crystal; space group; case; method; CBM depth below vacuum [eV]
As2SeS2; P21/c; (101) surface, ending in AsSeS over As2S2, from the bulk band edges; r²SCAN+rVV10; 4.65
CsNS2O4F2; P21/c, #14; (001) slab, outermost layer F, subsurface O, from the bulk band edges; r2SCAN; 1.45
AgSnO5As; C2/c, #15; (11-1) slab, outermost layer Ag, subsurface O, from the bulk band edges; HSE06; 5.26
SnSiF6; Fm-3m; (100) surface, ending in F over SnSiF4, from the bulk band edges; r2SCAN; 3.10
BaVO6As; P21/c, #14; (011) slab, outermost layer O, subsurface O and BaAs, from the bulk band edges; HSE06; 3.99
zincospiroffite (Zn2Te3O8); -; (001) slab, outermost layer O, subsurface Te, from the bulk band edges; r2SCAN; 2.24
α-CaZn2P2O8; -; (100) slab, outermost layer 3 O, subsurface ZnO, from the bulk band edges; HSE06; 2.99
Bi4O7; P-1; (110) surface, ending in Bi over O, from the bulk band edges; r2SCAN; 3.61
orthorhombic Ti2La2O7; Cmc21, #36; (100) slab, outermost layer Ti2La2O7, subsurface Ti2La2O7, from the bulk band edges; HSE06; 1.69
BiLa3O7; Cmcm, #63; (001) slab, outermost layer La2O3, subsurface 2 O, from the bulk band edges; r2SCAN; 2.37
AgAlTeS; I212121; (011) surface, ending in S over Al, from the bulk band edges; r²SCAN+rVV10; 4.37
CuZn2(AsO4)2; P-1; (001) surface, ending in O over O and Zn, from the bulk band edges; HSE06; 4.83
Au3LaF12; R-3c, #167; (10-14) slab, outermost layer F (out of AuF2), subsurface F, AuF (out of AuF2) and F, from the bulk band edges; r2SCAN; 5.74
ZnBa2Se3; Pnma, #62; (001) slab, outermost layer Ba, subsurface Se, from the bulk band edges; HSE06; 1.94
GeSi7; P-43m, #215; (111) slab, outermost layer GeSi3, subsurface 4 Si, from the bulk band edges; r2SCAN; 4.36
weberite-type La3TaO7; Cmcm; (110) surface, ending in half a plane of O over 3 O, from the bulk band edges; HSE06; 2.04